Computed values

crystal, case, functional, remark, quadrupole coupling constant C_Q of ¹¹⁵In [MHz]
a-In–Ga–Zn–O with cation ratio In:Ga:Zn = 3:1:1, "In atom (bonded to 5 O; to 6 O without the defect; 1.99 Å from the defect) at an O vacancy with one H 2.9 Å away (charge -1; as H on metal; the missing O was bonded to 2 In, 1 Ga and 1 Zn; the metals nearest to the vacant site are Ga at 1.4 Å, In at 2.0 Å, In at 2.2 Å, Zn at 2.4 Å and Ga at 3.2 Å)", HSE06 on r2SCAN geometries, "such values missed their lab check, which had only other elements; a learned potential made the glass; the structure isn't a minimum in HSE06; it may ionize in a larger cell; metals trap two of the electrons, and in HSE06 such forms are almost never as stable as charge +1", 232